According to r2SCAN+rVV10, the Y (0001)/YF3 (001) (β-YF3 type) interface (remark: this method failed a lab check: a work of adhesion's change between two substrates) has an interfacial work of separation of 1.25 J/m², a work of adhesion (lesser of the work of separation and twice the metal surface energy) of 1.25 J/m² and a contact angle of 88.1 degrees.

According to r2SCAN+rVV10, Fm-3m ScS (100) deposited on P63/mcm Nb5N6 (10-10) has an interfacial work of separation of 3.17 J/m², a minimum interfacial distance of 2.21 Å and a contact potential across the interface of -0.813 eV.

According to r2SCAN+rVV10, Pm-3m CsCl (110) deposited on P21/c Ca3WO6 (10-1) has an interfacial work of separation of 0.601 J/m², a minimum interfacial distance of 2.83 Å and a dipole-induced potential shift at the interface of -1.51 eV.

According to r2SCAN+rVV10, F-43m CdSe(110) on I-42d CuInTe2(110) has an interfacial work of separation of 0.908 J/m², a minimum interfacial distance of 2.40 Å and a dipole-induced potential shift at the interface of 0.149 eV.

According to r2SCAN+rVV10, P63/mmc Ti (0001) deposited on Fm-3m KI (100) (remark: this method failed a lab check: work of separation) has an interfacial work of separation of 0.596 J/m².

According to r2SCAN+rVV10, Fm-3m Co (100) deposited on Fm-3m CaS (100) (remark: this method failed a lab check: work of separation) has an interfacial work of separation of 1.06 J/m².

According to r2SCAN+rVV10, Fm-3m Al(110) on Cm AlGa3N4(010) [wurtzite (11-20)] (remark: this method failed a lab check: work of separation) has an interfacial work of separation of 1.90 J/m².

According to r2SCAN+rVV10, Pm-3m LaB6 (111) deposited on Pbcn W2C (101) has an interfacial work of separation of 2.68 J/m², a minimum interfacial distance of 1.69 Å and a contact potential across the interface of -0.534 eV.

According to r2SCAN+rVV10, Pm-3m PaIr3(100) on P4/nmm LaOBr(001) (remark: this method failed a lab check: work of separation) has an interfacial work of separation of 0.929 J/m².

According to r2SCAN+rVV10, P63mc BeO (11-20) deposited on R-3m Cs2O (0001) has an interfacial work of separation of 0.230 J/m², a minimum interfacial distance of 3.33 Å and a dipole-induced potential shift at the interface of 0.288 eV.

According to r2SCAN+rVV10, F-43m InP (100) deposited on R3m GeTe (11-20) has an interfacial work of separation of 0.950 J/m², a minimum interfacial distance of 2.35 Å and a dipole-induced potential shift at the interface of -0.431 eV.

According to r2SCAN+rVV10, P63/mmc Ti (0001) deposited on P-4m2 CdZnTe2 (001) [zincblende (100)], lattice match 4 (remark: this method failed a lab check: work of separation) has an interfacial work of separation of 2.16 J/m².